First-principles data

Li2MgGeTe4 (No. 82) by r2SCAN+rVV10 → formation energy -0.70 eV/atom
CrZrSbO6 (P42nm) by r2SCAN+U, with HSE06's ε∞ → highest vibration at Γ, with the longitudinal shift 793 cm⁻¹
Fe7O4(PO4)4 (No. 2) by r2SCAN+U → density 3.93 g/cm³, energy above competing phases 16 meV/atom
LaSc2O4 (No. 63) by r2SCAN → density 5.46 g/cm³, energy above competing phases 71 meV/atom, cohesive energy 6.92 eV/atom, states at Fermi level 0.20 per eV per atom
PrGaTe2 (101) (No. 63) by r2SCAN+rVV10 → surface energy 0.63 J/m2
Sc12Ni6Si (No. 204) by r2SCAN → density 4.28 g/cm³, energy above competing phases 36 meV/atom, cohesive energy 4.64 eV/atom, states at Fermi level 1.22 per eV per atom
Bi2CoMnO6 (No. 15) by r2SCAN+U → magnetic moment 0.60 μB/atom
BaSr4O5 (10-17) (No. 166) by r2SCAN → surface energy 0.66 J/m2
Hg3Te2Se (No. 44) by r2SCAN+rVV10 → volume 32.7 Å³/atom
LaAsP4 (No. 11) by HSE06 → calculated least direct gap 1.45 eV
Er5Ni2Sb (I4/mcm), no spin by r2SCAN → density 9.60 g/cm³, states at Fermi level 0.766 per eV per atom
HgGa4As4S (No. 160) by r2SCAN → calculated least direct gap 0.68 eV
pyrochlore Ca2Ru2O7 by r2SCAN → largest atomic moment 1.37 μB, magnetisation 0.00 T, lead of parallel spins over the best other order -134 meV per magnetic atom
NbPd7 (No. 12) by r2SCAN → shear modulus 71 GPa, Young's modulus 190 GPa
FeSiB (No. 63) by r2SCAN, from the optical spectrum → plasma energy of the free electrons 5.51 eV
Pr2TeS (R3m), (01-18) surface by r2SCAN+rVV10 → surface energy 1.08 J/m2
Ruddlesden–Popper Sr3Ti2O7, element: O, site: O1 by BSE on r2SCAN → depth of the O K edge's first peak under the conduction band by the Bethe-Salpeter equation 0.1 eV, linear dichroism of the O K edge 2.57 Mb
Ag2WO4 (Pnnm), gap: HSE06, wavelength: 589, thickness: 500 by r2SCAN with independent particles and HSE06's gap, where absorption reaches 1 per μm (remark: 0.49 eV above the gap) → photon energy at which absorption reaches 1 per μm 3.82 eV
CdZn2S3 (No. 43) by r2SCANh → magnetic moment 0.00 μB/atom
Li2Sn2S3 (C2/m) by r2SCAN+rVV10, calibrated → isomer shift of ¹¹⁹Sn 2.86 mm/s
Sr3ZnON2 (No. 123) by r2SCAN → volume 18.4 Å³/atom
vanadium monoxide (No. 59) by r2SCAN+U (remark: without scattering by spins) → lattice thermal conductivity along a at 300 K by the Boltzmann equation in r2SCAN+U 73.61 W/(m K), lattice thermal conductivity along b at 300 K by the Boltzmann equation in r2SCAN+U 62.34 W/(m K), lattice thermal conductivity along c at 300 K by the Boltzmann equation in r2SCAN+U 55.59 W/(m K), lattice thermal conductivity in its best direction at 300 K by the Boltzmann equation in r2SCAN+U 73.61 W/(m K), mean lattice thermal conductivity with one isotope of each element at 300 K by the Boltzmann equation in r2SCAN+U 63.89 W/(m K)
sulvanite-type copper tantalum telluride by DD-RSH-CAM with spin-orbit coupling → calculated band gap 1.81 eV
hexagonal FeInO3 (No. 194), gap: HSE06, wavelength: 589, thickness: 200 by r2SCAN+U with independent particles and HSE06's gap → absorption coefficient at 589 nm 0.00 per μm, limiting solar efficiency of a film 200 nm thick 2.4 %, electronic permittivity by independent particles 4.47, Abbe number 15.8